HSE06 run on w-AlN:Sb with Sb at 8.33% of cation sites, stress-free, one quasi-random Al44Sb4N48 cell (remark: the same calculation in r2SCAN+rVV10 missed its lab check) finished: ε∞ perpendicular to c = 4.85, electronic dielectric constant along [0001] = 4.95
LDA on r2SCAN+rVV10 geometries run on tetragonal BaTiO₃ with Al replacing Ti at the 180° domain wall on (100), with a and b clamped to SrTiO3, charge -1, defect at (0.5, 0.5, 0.5) of the non-polar parent's cell, one defect per 65 Å² of wall (remark: not checked against measurements; uncorrected for its images' field, which can attract the wall) finished: domain-wall binding energy of the defect (positive = bound) = 0.011 eV, energy difference between the two domains (absolute value) = 0.001 eV
r2SCAN with HSE06 band edges run on Si-I, Ge_Si center, in the growth that favours it most, with chemical potentials relative to the elements of 0 eV for Ge and 0 eV for Si (remark: not checked against measurements) finished: formation energy (charge 0, Fermi level at VBM) = 0.04 eV, defect formation energy E^f for a mid-gap Fermi level = 0.04 eV
HSE06 run on tetragonal PbTiO3 in P4mm, W on Ti's site, with the pure elements as reservoirs (remark: a hybrid suits this metal reservoir poorly; not checked against measurements) finished: defect formation energy E^f for a mid-gap Fermi level = 2.96 eV, stable charge state q at midgap EF = 2 e, formation energy (charge +2, Fermi level at VBM) = -0.18 eV, formation energy (charge +1, Fermi level at VBM) = 2.15 eV, formation energy (charge 0, Fermi level at VBM) = 5.13 eV
PBEsol ΔSCF on r2SCAN+rVV10 geometries run on bare TiN(100), surface Ti atom (bonded to 5 N, and to I of the adsorbate; 0.1 Å below the adsorbate-free surface's top heavy atom; one of 4 alike) beside intact adsorbed HfI4, coverage 0.86 per nm² (remark: its lab check passed, but had no case like this; its calibration, in a metal, may not carry over) finished: Ti 2p3/2 BE (vs. EF, one-point calibration to experiment) = 454.76 eV
PBEsol run on Ti4 cluster on Ir(111), lowest form found, unreacted with the surface (remark: the same calculation in r2SCAN+rVV10 missed its lab check) finished: Eb/n relative to isolated adatoms (positive = attractive) = -0.40 eV, binding energy of one atom to the rest of the adsorbed cluster, relative to an isolated adatom (positive if bound) = -0.68 eV, formation energy per atom with respect to bulk metal = -0.96 eV, energy released per atom on forming the adsorbed cluster from free gas-phase atoms (positive if exothermic) = 6.78 eV, fragmentation energy, N → 2 + 2 atoms, both fragments adsorbed = -0.75 eV
harmonic transition-state theory on rev-vdW-DF2 run on reaction Rh(Me-amd)(CO)2* → Rh(CH3NC(CH2)NCH3)(CO)2* + H* on Si-terminated MnP-type RhSi(011) (axes b < a < c), Me-amd: N,N'-dimethylacetamidinate (remark: this method missed its lab check on barriers) finished: 200 °C forward rate constant, log10(k/s⁻¹) = 1.2, 300 °C forward rate constant, log10(k/s⁻¹) = 3.0, 400 °C forward rate constant, log10(k/s⁻¹) = 4.2, log10 of the backward rate constant in site⁻¹ s⁻¹ at 300 °C and unit coverages = 4.3, log10 of the reaction probability per gas-surface collision at 300 °C = 0.0
harmonic transition-state theory on RPBE//rev-vdW-DF2 run on surface dissociation step AlI₂* + * → AlI* + I* on Al/Co-terminated CoAl(110) (remark: a bond is so stretched that an adsorbate may be little more than its pieces) finished: 200 °C forward rate constant, log10(k/s⁻¹) = 11.2, 300 °C forward rate constant, log10(k/s⁻¹) = 11.5, 400 °C forward rate constant, log10(k/s⁻¹) = 11.7
r2SCAN + T-matrix and Boltzmann transport run on B1 MgO, Nb_Mg center, charge +3, no free-carrier scattering, 1e20 defects/cm³, 300 K, relaxation-time approximation (remark: this method missed its lab check on dopants that give free carriers; the defect's scattering is probably a little low) finished: frequency up to which the spectral thermal conductivity integrates to 50% of κ_lat = 5.6 THz, mean free path below which phonons carry 50% of the heat = 28 nm
TASK run on CaCu₄In in F4̄3m, no. 216 (remark: not checked against measurements) finished: ρ₀ × λ, isotropic constant electron mean free path = 11.9 ×10⁻¹⁶ Ω m²
HSE06 on r2SCAN geometries run on amorphous InGaZnO4 of low density (5.53 g/cm³), Zn atom (bonded to 4 O; 2.66 Å from the defect) at interstitial H (charge +1; as a hydroxyl; nearest metals In at 2.5 Å, Zn at 2.6 Å, In at 2.6 Å, Zn at 2.7 Å and Ga at 2.9 Å) (remark: such values missed their lab check; a learned potential made the glass; includes a lasting rearrangement of the glass) finished: ⁶⁷Zn quadrupolar coupling constant C_Q = -38.6 MHz
optB88-vdW//rev-vdW-DF2 run on carbon-depositing step CCCC* → CCC* + C* on the (110) face of molybdenum (remark: the same calculation in rev-vdW-DF2 missed its lab check) finished: forward activation barrier from the adsorbed reactant = 1.41 eV
PBEsol + Boltzmann transport with a constant mean free path run on MgCuSn in F-43m, r2SCAN structure (remark: the same calculation in r2SCAN missed its lab check) finished: 295 K Hall concentration (unsigned, from the mean Hall coefficient) = 3.32 ×10²² cm⁻³, μH/λ at 295 K (mean free path λ in nm) = 1.76 cm2/V·s
PBEsol on HSE06 geometries run on A-type La₂O₃, V_La center, charge 0, spin 1/2, about C1 symmetry, nucleus: La with 8 O at 2.32 to 2.91 Å, 2.84 Å from the atom with the most spin (remark: a lower, rearranged state exists; the state is in doubt) finished: integrated spin magnetization in the atom's Voronoi volume = 0.001 electrons
transition-state theory with Eckart tunneling on PW6B95-D3(BJ)//ωB97X-D3(BJ) run on gas-phase oxygen transfer MoCp2 + N2O → MoOCp2 + N2 (remark: the same calculation in ωB97M-V missed its lab check on rates; spin-contaminated; needs a change of spin, so may be far slower; overstated, as the saddle lies below the reactants) finished: log10(k∞/cm³ molecule⁻¹ s⁻¹) at 100 °C on the singlet surface = -9.6, log10(k∞/cm³ molecule⁻¹ s⁻¹) at 200 °C on the singlet surface = -10.2, log10(k∞/cm³ molecule⁻¹ s⁻¹) at 300 °C on the singlet surface = -10.9, log10(k∞/cm³ molecule⁻¹ s⁻¹) at 400 °C on the singlet surface = -11.3
r2SCAN on r2SCAN+rVV10 geometries run on freestanding (101)-oriented HfO₂ thin film 8 cation layers thick, cut from the ferroelectric orthorhombic Pca2_1 phase, polar axis c, with 1 HF taken up on each face per 36 Å² cell (remark: not checked against measurements; sensitive to the arrangement of H) finished: vacuum level offset ΔE_vac (positive polar face minus negative polar face) = -2.62 eV
RPBE//rev-vdW-DF2 run on Al/Ir-terminated IrAl(110) with adsorbed cyclo-CH₂CH₂CHCHCH (remark: the same calculation in rev-vdW-DF2 missed its lab check) finished: formation energy w.r.t. CH₄(g) + H₂(g) = 5.63 eV
rev-vdW-DF2 run on CH3C(C)CHC(CH3)CHO adsorbed on Ru(0001) finished: sum of net atomic Bader charges over the adsorbate = -1.06 e, adsorbate-induced work function change, one adsorbate per 1.02 nm² = -0.93 eV, maximum harmonic vibrational wavenumber of the adsorbate = 3003 1/cm
r2SCAN run on amorphous oxide of Ga and Zn in the atomic ratio 1:1, Ga atom (neighbours O at 1.87, 1.89, 1.91, 1.96 and 2.14 Å; nearest metal Zn at 2.78 Å; 4.55 Å from the defect) at an O vacancy (charge +1; the missing O was bonded to 1 Ga and 3 Zn; nearest metals Ga at 1.9 Å, Zn at 2.5 Å, Zn at 2.6 Å, Zn at 2.7 Å and Ga at 3.6 Å) (remark: not checked against measurements; a learned potential made the glass; this method's Ga and In couplings were 30 to 70% too small in two measured radicals; the isotropic part lacks core polarization; this form is never the stable one in HSE06) finished: ⁶⁹Ga isotropic hyperfine coupling constant = 78.3 MHz, smallest-magnitude principal component of the ⁶⁹Ga HFC tensor = 74.5 MHz, intermediate-magnitude principal value of the ⁶⁹Ga hyperfine tensor = 75.1 MHz, largest-magnitude ⁶⁹Ga A-tensor principal component = 85.2 MHz
HSE06 ΔSCF on r2SCAN+rVV10 geometries run on amorphous SiO₂ surface at a coverage of 4.1 Si-CH₃ groups per nm², surface C atom (bonded to 3 H, and to Cl of the adsorbate; 0.9 Å below the adsorbate-free surface's top heavy atom) beside reacted Cl2 (split into CH3Cl (with CH3 from the slab, with no bond to the surface) and Cl (on Si)), coverage 0.69 per nm² (remark: its lab check passed, but had no case like this; one small patch, and a learned potential made the glass; other products may be lower) finished: C 1s BE (vs. E_vac of the adsorbate-free surface, one-point calibration to experiment) = 291.19 eV
rev-vdW-DF2 run on bare W(110) substrate, ordered monolayer of the alcohol C8H18O (R-OH → RO* + ½ H2, R = octyl), 4.72 molecules per nm², 1 per cell (remark: not checked against measurements) finished: SAM formation energy per molecule vs the unfunctionalized surface and gas-phase precursor (negative if exothermic) = -2.13 eV, SAM formation energy per area vs the unfunctionalized surface and gas-phase precursor (favorable when negative) = -10.0 eV/nm², φ (uncoated substrate) = 5.09 eV
r2SCAN run on amorphous In-Ga-Zn oxide (In:Ga:Zn = 1:4:1), Ga atom (bonded to 4 O; 3.77 Å from the defect) (the lower in shift of 2 such) at an O vacancy holding one H (charge -1; as H on metal; the missing O was bonded to 1 In and 2 Ga; nearest metals Ga at 1.4 Å, In at 1.9 Å, Ga at 2.1 Å, In at 3.4 Å and Ga at 3.5 Å) (remark: not checked against measurements; a learned potential made the glass; metals trap two of the electrons, and in HSE06 such forms are almost never as stable as charge +1; without the cell's charged background, about 0.2 eV higher per unit of positive charge; with the core hole its sign may differ) finished: initial-state chemical shift of the Ga 1s binding energy from its mean in the defect-free film = 0.22 eV, ΔEB(Ga 1s, initial state) with respect to the same site in the defect-free cell = -0.02 eV
RPBE//rev-vdW-DF2 run on surface reaction NH₃(ads) + O(ads) → NH₂(ads) + OH(ads) on γ-TiAl(110), Al-terminated (remark: the surface itself rearranges; a lower minimum lies just before the saddle) finished: energy barrier measured from the isolated adsorbed reactants = 1.27 eV
HSE06 run on O vacancy in amorphous SiO₂ stack with TaN(001) electrodes and 4.0 extra O per nm², 9.9 Å from the electrode's outer plane at interface 2, in the amorphous SiO2, at a site bonded to 2 Si, 8.0×10¹³ per cm² (remark: one site in one model; in the electrode's N vacancy, the O ends in a void beside the site; not checked against measurements) finished: ΔE(O at this site → O interstitial inside the metal electrode), negative if downhill = 4.82 eV, oxygen scavenging energy of this site, with the O filling an existing N vacancy of the electrode (negative = favorable) = 4.50 eV
a collision-limit estimate on ωB97M-V//PBE0-D3(BJ) run on the gas-phase reaction GeMeCl3 → GeCl3 + Me (remark: not checked against measurements) finished: log10 of the upper limit to the high-pressure-limit rate constant (s⁻¹) at 200 °C = -17.7, log10 of the upper limit to the high-pressure-limit rate constant (s⁻¹) at 300 °C = -11.4, log10 of the upper limit to the high-pressure-limit rate constant (s⁻¹) at 400 °C = -7.0
r2SCAN run on polar orthorhombic (Pca21) ZrO2 with Y on 6.25% of the cation sites, Ti on 3.12% of the cation sites and compensating vacancies on 1.56% of the O sites, stress-free, one quasi-random Zr29Y2TiO63 cell finished: direction-averaged clamped-strain static permittivity = 28.2, κ along the long axis a (static, fixed strain) = 22.3, ε22(0), electronic plus ionic, at fixed strain = 28.3, static relative permittivity εr along the polar c-axis at constant strain = 33.9
harmonic transition-state theory on RPBE//rev-vdW-DF2 run on CF₃C(O)CO(ads) → CF₃CO(ads) + CO(ads) on Rh(211) finished: 200 °C forward rate constant, log10(k/s⁻¹) = 7.1, 300 °C forward rate constant, log10(k/s⁻¹) = 8.1, 400 °C forward rate constant, log10(k/s⁻¹) = 8.9, log10 of the backward rate constant in site⁻¹ s⁻¹ at 300 °C and unit coverages = -4.8
RPBE//r2SCAN+rVV10 run on amorphous Si3N4 with 4.3 NH2 and 4.3 NH per nm², etch step (*N)3Si(NH2) + H2O(g) → (*N)2Si(NH2)(OH) + *NH (H2O breaking the Si-N back bond), at the Si that starts bonded to N at 1.72, N at 1.75, N at 1.77 and N at 1.77 Å, whose 1.77 Å bond breaks, 1.16 nm² cell (remark: not checked against measurements; one patch of a glass that a learned potential made; one site of one small amorphous model; the surface is metastable, as it has a lower form) finished: binding energy of the reactant to the surface (negative if bound) = -0.19 eV, reaction energy ΔE at the best site identified (product minus isolated reactants) = -0.06 eV
r2SCAN run on Al₃Sc in Pm3̄m, no. 221, substitutional Mn solute on the Al site at a coherent (111) twin boundary finished: magnetic moment of Mn at the site nearest the fault plane = 3.63 μB, μ(Mn) far from the fault = 3.66 μB
HSE06 run on H_i point defect near the interface of a-HfO₂ on a-SiO₂, 4.0 Å into the amorphous HfO2 from interface 2, bonded to 1 O at charge +1, bonded to 3 Hf at charge -1 (remark: one site in one model; its depth differs with its charge; this method missed its lab check; includes rebonding) finished: mass-weighted distortion ΔQ (+1/-1) = 9.6 amu^½ Å
r2SCAN+rVV10 run on wurtzite-type Al₀.₆₇Sc₀.₃₃N doped with magnesium on 4.17% of the cation sites and oxygen on 4.17% of the anion sites, stress-free, one quasi-random Al30Sc16Mg2N46O2 cell finished: effective number of nearest neighbors of Al = 4.0, mean bond length around Al = 1.905 Å, effective number of nearest neighbors of Sc = 4.0, mean bond length around Sc = 2.074 Å, effective number of nearest neighbors of Mg = 4.0, mean bond length around Mg = 2.059 Å
r2SCAN+rVV10 run on polar orthorhombic (Pca21) Hf₀.₅Zr₀.₅O₂ with Y on 6.25% of the cation sites and compensating vacancies on 1.56% of the O sites, (111) film at -1% biaxial strain, one quasi-random Hf15Zr15Y2O63 cell (remark: not checked against measurements) finished: calculated band gap (counting any defect levels) = 3.78 eV